* hydroxylated monoclinic HfO2(-111), with 2.3 terminal OH and 2.3 bridging OH per nm², band of the O-C stretch of C bonded to Mo and O (the lower in wavenumber of 2 such; one mode per cell) at the reacting site after the step Mo(CO)6 → Mo(CO)5* + CO, 1.3 nm² cell: r2SCAN+rVV10 (remark: the product may have lower forms) mean bond distance of the stretching bonds 1.166 Å, Cartesian harmonic force constant k coupling the two atoms along their bond 86.7 eV/Å²
* Ru (space group P63/mmc), in compression along [10-10], other stresses relaxed: DFT-r2SCAN length of the most stretched Ru–Ru bond at 10% compressive strain 2.838 Å
* reaction Ir(CH2CHCHCH2)(Cp)* + O* → Ir(Cp)* + CH2CHCH(CH2)O* on Ir(111): RPBE//rev-vdW-DF2 (remark: the path may rise further; only an estimate, as no saddle converged) energy barrier measured from the isolated adsorbed reactants 0.96 eV
* the reaction CF2O* → CF2* + O* on Co(0001): optB88-vdW//rev-vdW-DF2 (remark: the same calculation in rev-vdW-DF2 missed its lab check) E_TS − E_IS, with the adsorbed reactant as initial state 0.65 eV, transition-state energy referenced to the vapor-phase reactant 0.09 eV
* 4H-CSi (space group P6_3mc), vacancy on the Si sublattice neighboring an interstitial F atom, 4H polytype, charge -2, spin 1/2, on the quasi-cubic site of Si, about Cs symmetry, nucleus: Si with 4 C at 1.83 to 1.90 Å, 1.83 Å from the atom with the most spin: PBEsol on HSE06 geometries (remark: the isotropic part lacks core polarization) ²⁹Si isotropic hf coupling (A_xx + A_yy + A_zz)/3 20.6 MHz, ²⁹Si anisotropic hyperfine parameter b (with A∥ = a + 2b) 0.72 MHz
* gaseous GeBr2⁻, doublet, anion of: dibromogermylene: ωB97X-D3(BJ) Hirshfeld charge q(Ge) -0.21 e, partial charge per Br atom (Hirshfeld) -0.40 e, Hirshfeld ρ_s(Ge) 0.85, Hirshfeld atomic spin population of each Br 0.08
* aqueous-phase [MoF7]−, capped octahedral, singlet: B3LYP-D4/C-PCM with no outer waters highest harmonic vibrational frequency 661 cm^-1
* SiFN(CH3)2 adsorbed on the Si-terminated (112) surface of tetragonal MoSi2: rev-vdW-DF2 (remark: this method missed its lab check; the surface itself rearranges) formation energy relative to CH4(g), NH3(g), SiH4(g), HF(g) and H2(g) -0.81 eV
* zircon-type HfO4Si, vacancy on the Si sublattice, charge -1, spin 1/2, about C1 symmetry, nucleus: O with 1 O at 1.31 Å, part of the defect and with the most spin: DFT-HSE06 isotropic ¹⁷O hyperfine constant A_iso -60.2 MHz, oxygen-17 anisotropic hyperfine constant b, defined by A∥ = a + 2b -117 MHz, nuclear quadrupole coupling constant of ¹⁷O 19.1 MHz, nuclear quadrupole coupling asymmetry η 0.56, spin density integrated over the atom's Voronoi cell 0.674 electrons, local s-channel spin population (PAW-sphere projection) 0.012 electrons
* reaction CHCHCHCHCCH* → CHCHCH* + CHCCH* on Si-terminated PtSi(011) (axes b < a < c): r2SCAN+rVV10//rev-vdW-DF2 (remark: the same calculation in rev-vdW-DF2 missed its lab check) E_TS − E_IS, with the adsorbed reactant as initial state 1.52 eV
* Si(001)-2x1:H containing one surface Ga atom, placed at the closest like site that is not a bonded neighbour of the reaction site, reaction H* + H* → H2(g) (recombinative desorption) at the two atoms of one dimer (Si-H and Si-H), Ga left uncapped by H, simulation cell 2.36 nm² in area: r2SCAN+rVV10 TS distance between the two H atoms that become bonded 0.96 Å, TS bond length of the shorter of the two Si–H bonds that are cleaved 1.69 Å, transition-state interatomic distance of the Si–H bond broken in the reaction, larger of two values 2.10 Å, lower bound on the TS imaginary frequency 849 cm^-1
* Mo/Mo via interface, bcc (110) on both sides, with 7.1 N atoms/nm² at the interface, layers listed bottom to top, close-packed directions aligned: DFT-PBEsol (remark: the same calculation in r2SCAN missed its lab check; an idealized interface) W_sep at the weakest cut 4.41 J/m^2
* monoclinic (P21/c) Hf0.5Zr0.5O2 with Dy on 6.25% of the cation sites and compensating vacancies on 1.56% of the O sites, stress-free, one quasi-random Hf15Zr15Dy2O63 cell: r2SCAN+rVV10 (remark: not checked against measurements) relative energy (polar Pca2_1 phase = 0) -27.6 meV per formula unit
* bare cubic TaN(100), distorted, Mo atom (bonded to 2 O and 2 Cl, and to N of the surface) of intact adsorbed MoO2Cl2, coverage 0.65 per nm²: r2SCAN ΔSCF on r2SCAN+rVV10 geometries (remark: its lab check passed, but had no case like this; the thin slab distorts; the surface is metastable, as it has a lower form; the slab is probably too thin, so it may be 0.4 eV off; its calibration, in a metal, may not carry over; less sure for a transition metal in a compound) Mo 3d5/2 core-level binding energy relative to E_F (calibrated against one experimental peak) 228.68 eV
* amorphous AlF3, top Al atom (originally bonded to 5 F) carrying 2 Me2amd (the surface has 2 F fewer; Me2amd = N,N'-dimethylacetamidinate), 1.39 nm² supercell: r2SCAN+rVV10 (remark: one site of one small amorphous model) Bader charge on Al 2.57 e, total Bader charge of the ligands -1.54 e, outward relaxation of the Al atom 0.22 Å, minimum bond length of the Al atom to the surface 1.77 Å, number of remaining Al–surface bonds 2
* the reaction Ni(CO)* → Ni* + CO* on Ni/Si-terminated NiSi(111) precovered with 13.0 Si per nm², 1.16 nm² cell: rev-vdW-DF2 (remark: this method missed its lab check on clean surfaces' barriers; only an estimate, as no saddle converged) E_TS − E_IS, with the adsorbed reactant as initial state 1.54 eV, activation barrier for the back reaction starting from separately adsorbed products 0.53 eV, TS energy shift, covered minus clean surface, gas-referenced 0.87 eV
* amorphous In-Ga oxide (In:Ga = 1:1), H atom (neighbours Ga at 1.54 Å (which has 3 O); nearest O at 2.35 and 2.64 Å; H at 2.21 Å) at an O vacancy holding two H (charge 0; as two H on metals; the missing O was bonded to 1 In and 2 Ga; nearest metals Ga at 1.9 Å, Ga at 2.0 Å, In at 2.2 Å, In at 3.5 Å and Ga at 3.7 Å): HSE06 on r2SCAN geometries (remark: such values missed their lab check, which had only other elements; a learned potential made the glass) ²H NMR quadrupolar coupling parameter C_Q 0.087 MHz, asymmetry parameter of the nuclear quadrupole interaction 0.14
* the gas-phase dissociation Zr(OMe) → Zr + OCH3: B2GP-PLYP-D3(BJ)//ωB97X-D3(BJ) (remark: not checked against measurements; spin-contaminated; an atom's spin-orbit lowering may be too small) BDE(0 K) 4.83 eV
* HfO2:Si (Pca2₁, Si on 6.25% of cation sites), biaxially strained (0%) (001) film, one Hf30Si2O64 special quasi-random supercell, monodomain state, direction 1 the long axis and direction 3 the polar axis, with P measured from fluorite: DFT (LDA) (remark: not checked against measurements) piezoelectric stress constant e33 -1.78 C m⁻², piezoelectric stress constant e31 -1.96 C m⁻², piezoelectric stress constant e32 -1.58 C m⁻², piezoelectric stress constant e15 -0.39 C m⁻², piezoelectric stress constant e24 0.91 C m⁻²
* SrTiO3 in its perovskite form, (110) film clamped to the lattice of SrIrO3, space group Cc, pseudocubic axes a ≤ b: DFT (LDA) (remark: not checked against measurements; the cell is polar, so this may be a frozen ferroelectric's response; omits the quantum motion that keeps real SrTiO3 non-polar) polarization estimated from nominal ionic charges 9.4 μC/cm²
* strontium-doped ZrO2, antipolar orthorhombic phase (Pbca), 3.12% of cation sites doped, 1.56% of oxygen sites vacant as compensation, in-plane cell vectors of the polar phase's (111) plane scaled by +1% biaxial strain, own orientation of lowest energy, one special quasi-random Zr31SrO63 cell: DFT-PBEsol (remark: not checked against measurements) energy above the polar Pca2_1 film -5.2 meV per formula unit
* bulk La2O3 (space group P-3m1), etch reaction 1/2 La2O3(s) + 3 CH3OH(g) → La(OCH3)3(g) + 1.5 H2O(g): rev-vdW-DF2//r2SCAN+rVV10 (remark: only r2SCAN+rVV10 has a lab check's verdict) overall reaction energy per removed atom 2.06 eV
* dissociation of WCl2Br2⁻ into WCl2Br and Br⁻ in the gas phase: ωB97M-V//ωB97X-D3(BJ) (remark: not checked against measurements) dissociation energy at 0 K 2.27 eV
* t-phase ZrO2 (space group P42/nmc) with 3.12 cation% Ga and 3.12 cation% Ta, stress-free, Zr30GaTaO64 SQS supercell, one configuration: r2SCAN+rVV10 mean Bader net atomic charge on gallium 1.99 e, mean Bader net atomic charge on zirconium 2.70 e, mean Bader net atomic charge on tantalum 3.02 e, mean Bader net atomic charge on oxygen -1.34 e
* bare Cu(111), tetrakis(dimethylamido)hafnium adsorbed on a full inhibitor layer of butanethiol (bound by BuSH → C4H9S* + ½ H2; 6.1 per nm²), less one molecule per cell,, 1.48 nm² cell: optB88-vdW//r2SCAN+rVV10 (remark: not checked against measurements) E_ads of the molecule (negative = bound) -0.94 eV
* AsGeSe (space group Pnna), interstitial B atom, chemical potentials referenced to the elemental phases: rev-vdW-DF2 with HSE06 band edges (remark: a lower state may be missing; the guest may have taken a host atom's site; not checked against measurements) E_form (E_F at midgap) 1.42 eV, stable charge state q at midgap E_F 1 e
* polar orthorhombic (Pca21) ZrO2 with Ca on 3.12% of the cation sites and compensating vacancies on 1.56% of the O sites, (111) film, biaxial strain ε = 0%, one Zr31CaO63 quasirandom cell, lowest-lying unconstrained +P to −P path found, 32 f.u.: DFT-r2SCAN (remark: not checked against measurements) polarisation switching barrier 27.7 meV per formula unit
* gas-phase dissociative ionization e⁻ + Sn(nBu)Cl2 → Sn(nBu)Cl⁺ + Cl + 2 e⁻: PBE0-D3(BJ)//ωB97X-D3(BJ) (remark: not checked against measurements) thermochemical reaction threshold ΔE(0 K) 10.41 eV
* low quartz (O2Si), Os dopant on a Si site, charge +1, spin 1/2, about C2 symmetry, nucleus: Os with 4 O at 1.80 to 1.83 Å, part of the defect and with the most spin: DD-PBE0 on HSE06 geometries (remark: transition-metal guests' couplings missed their lab check; the orbital term is left out, and may be large; the isotropic part lacks core polarization) Os-189 anisotropic HFCC b (A∥ = a + 2b) -74.1 MHz
* AlCu (space group C2/m), antisite Al on the Cu sublattice, Cu site, Wyckoff position 4i, nearest neighbor Al at 2.49 Å, β = 125°: PBEsol + dilute-defect thermodynamics (remark: not checked against measurements) effective defect formation energy in the stoichiometric compound at low temperature 0.57 eV
* non-crystalline SiOCN with 11 atom % H (represented by Si40O40N18C10H14), reaction Si-N + HCl → Si-Cl + H-N of one molecule with one Si-N bond, one site selected as typical, initial bond length 1.81 Å, attacked Si linked to 2 O and 2 N, leaving-group N to 3 Si at 106° and 127° to the bond being broken: r2SCAN on r2SCAN+rVV10 geometries (remark: the same calculation in r2SCAN+rVV10 missed its lab check on reaction energies; the glass is a bond-switching model) net reaction energy E_rxn (reference: molecule in vacuum and empty glass matrix, negative values favorable) 1.13 eV
* a-In-Ga-O (cation ratio In:Ga = 2:1), O atom (bonded to 1 In and 2 Ga; 3.11 Å from the defect) at interstitial H (charge +1; as a hydroxyl; nearest metals Ga at 2.4 Å, In at 2.7 Å, Ga at 2.8 Å, Ga at 3.0 Å and In at 3.2 Å): LAK on r2SCAN geometries (remark: such values missed their lab check; a learned potential made the glass) oxygen-17 quadrupolar coupling C_Q 2.14 MHz